Computed values

[DFT-LDA] MgTlO₆I (P312, trigonal), at 16 GPa: wavenumber of the lowest-lying optical phonon at the Brillouin zone centre (negative if imaginary) = 57.33 cm^-1
[vdW-DF3-opt1] SrPdAl₃ (I4mm, tetragonal): wavenumber of the lowest-lying optical phonon at the Brillouin zone centre (negative if imaginary) = 100.9 cm^-1
[DFT (PBEsol)] Zn₃Cd₂In₂S₈ (F222, orthorhombic): wavenumber of the lowest-lying optical phonon at the Brillouin zone centre (negative if imaginary) = 41.15 cm^-1
[MACE-MPA-0 (machine-learned potential)] K2NiF4-type Rb2MgF4 (I4/mmm): wavenumber of the lowest-lying optical phonon at the Brillouin zone centre (negative if imaginary) = 75.78 cm^-1
[DFT (PBEsol)] HfTa₂V₃N₆ (P6̄m2, hexagonal): wavenumber of the lowest-lying optical phonon at the Brillouin zone centre (negative if imaginary) = 71.53 cm^-1, ab-plane electron-phonon resistivity at 300 K = 23.56 uOhm cm, electron-phonon mass enhancement parameter λ = 0.280, electron mean free path (EMFP) at 300 K = 6.534 nm
[DFT (PBEsol)] SrPt2Cd3 (P6/mmm): wavenumber of the lowest-lying optical phonon at the Brillouin zone centre (negative if imaginary) = 54.20 cm^-1
[r2SCAN+D4] LiAgF₂ (P6₃/mmc, hexagonal): wavenumber of the lowest-lying optical phonon at the Brillouin zone centre (negative if imaginary) = 44.12 cm^-1, average ε∞ = 3.171, isotropically averaged refractive index n(λ → ∞) = 1.781, signed birefringence (nε − nω) = -0.096
[DFT (PBEsol)] GeSi₂N₄ (Fd3̄m, cubic), at 5 GPa: wavenumber of the lowest-lying optical phonon at the Brillouin zone centre (negative if imaginary) = 262.6 cm^-1, average κL at 300 K = 103.2 W/(m K), orientation-averaged phonon thermal conductivity at 300 K for isotopically pure material = 114.3 W/(m K)
[DFT (PBEsol)] MgLaSn (I4/mmm, tetragonal): wavenumber of the lowest-lying optical phonon at the Brillouin zone centre (negative if imaginary) = 62.16 cm^-1
[r2SCAN meta-GGA] ordered Sn₀.₃₇₅Si₀.₁₂₅Ge₀.₅ (Cm, monoclinic), at 1.5 GPa: wavenumber of the lowest-lying optical phonon at the Brillouin zone centre (negative if imaginary) = 35.23 cm^-1
[r2SCAN meta-GGA] Ag₃SbTe₄ (I4̄2m, tetragonal): wavenumber of the lowest-lying optical phonon at the Brillouin zone centre (negative if imaginary) = 20.67 cm^-1
[r2SCAN+rVV10] Sn2PtSSe5 (P3m1), at 6 GPa: wavenumber of the lowest-lying optical phonon at the Brillouin zone centre (negative if imaginary) = 36.46 cm^-1